Simulation summary

With PBEsol on r2SCAN+rVV10 geometries, we obtain for a free-standing (001) film of 6 cation layers cut from polar orthorhombic (Pca21) ZrO2 (polar axis c, 1×2 cell, with 2 × (OH⁻ added on the positive face and H⁺ added on the negative face), doped with 2 N for O and 1 O vacancy per 53 Å² cell, dopants in the outermost cation layer at the polarization's positive face) (remark: the same calculation in r2SCAN+rVV10 missed its lab check; includes a lasting rearrangement of the host; the doped film is only metastable with the dopants in the middle) a segregation energy from the film's middle (negative if favorable) of -0.960 eV per N. With PBEsol on r2SCAN+rVV10 geometries, we obtain for a free-standing (100) film of 6 cation layers cut from polar orthorhombic (Pca21) Hf0.5Zr0.5O2 (polar axis c, Hf and Zr in alternate planes, 1×2 cell, bare, doped with 2 N for O and 1 O vacancy per 51 Å² cell, dopants in the second cation layer at the face with the lower vacuum level before doping) (remark: the same calculation in r2SCAN+rVV10 missed its lab check; the doped film is only metastable with the dopants in the middle) a segregation energy from the film's middle (negative if favorable) of -0.203 eV per N. Calculations on an unsupported (001) nanosheet comprising 6 cationic layers of orthorhombic Pca21-HfO2 (polar axis c, 1×2 cell, with 2 × (OH⁻ added on the positive face and H⁺ added on the negative face), doped with 1 N for O and 1 F for O per 52 Å² cell, dopants in the outermost cation layer at the polarization's negative face) with r2SCAN+rVV10 (remark: this method missed its lab check) yield a segregation energy from the film's middle (negative if favorable) of -1.677 eV per N.